Simulation summary

| compound | symmetry | theory | result |
|---|---|---|---|
| BaRuO3 | Cmcm | r2SCAN+rVV10 | current spin polarization along the optimal direction 0.0 %; largest altermagnetic band splitting 0.00 eV; average AM spin splitting 0.000 eV; E(lowest non-altermagnetic order) − E(lowest altermagnetic order) -49.6 meV per magnetic atom |
| Cl4CrNa2 | P21/c, no. 14 | r2SCAN+U | current spin polarization along the optimal direction 0.0 %; largest altermagnetic band splitting 0.00 eV; average AM spin splitting 0.000 eV; E(lowest non-altermagnetic order) − E(lowest altermagnetic order) -1.9 meV per magnetic atom |
| huntite-type B4Fe3NdO12 | - | r2SCAN+U | current spin polarization along the optimal direction 0.0 %; largest altermagnetic band splitting 0.00 eV; average AM spin splitting 0.000 eV |
| CoO4Ru | I41md, no. 109 | r2SCAN+U | current spin polarization along the optimal direction 0.0 %; largest altermagnetic band splitting 0.00 eV; average AM spin splitting 0.000 eV; E(lowest non-altermagnetic order) − E(lowest altermagnetic order) -374.7 meV per magnetic atom |
| GdH8Nb | C2/c, no. 15 | r2SCAN | current spin polarization along the optimal direction 0.0 %; largest altermagnetic band splitting 0.00 eV; average AM spin splitting 0.000 eV; E(lowest non-altermagnetic order) − E(lowest altermagnetic order) -0.9 meV per magnetic atom |
| AgNiFeF6 | P42nm | r2SCAN+U | current spin polarization along the optimal direction 0.0 %; largest altermagnetic band splitting 0.00 eV; average AM spin splitting 0.000 eV; E(lowest non-altermagnetic order) − E(lowest altermagnetic order) -5.5 meV per magnetic atom |
| FeVO4·H2O | P-1 | r2SCAN+U | current spin polarization along the optimal direction 0.0 %; largest altermagnetic band splitting 0.00 eV; average AM spin splitting 0.000 eV |
| Gd2MgMnO6 | R-3, no. 148 | r2SCAN+U | current spin polarization along the optimal direction 0.0 %; largest altermagnetic band splitting 0.00 eV; average AM spin splitting 0.000 eV |
| Cr2F12K3Mg2 | C2/c, no. 15 | r2SCAN+U | current spin polarization along the optimal direction 0.0 %; largest altermagnetic band splitting 0.00 eV; average AM spin splitting 0.000 eV; E(lowest non-altermagnetic order) − E(lowest altermagnetic order) -29.6 meV per magnetic atom |
| Li2O4Ru | Pc, no. 7 | r2SCAN | current spin polarization along the optimal direction 0.0 %; largest altermagnetic band splitting 0.00 eV; average AM spin splitting 0.000 eV; E(lowest non-altermagnetic order) − E(lowest altermagnetic order) -3.5 meV per magnetic atom |
| Li3Mn2O5 | C2/m, no. 12 | r2SCAN+U | current spin polarization along the optimal direction 0.0 %; largest altermagnetic band splitting 0.00 eV; average AM spin splitting 0.000 eV |
| Na2MnH2O | R3m | r2SCAN | current spin polarization along the optimal direction 0.0 %; largest altermagnetic band splitting 0.00 eV; average AM spin splitting 0.000 eV |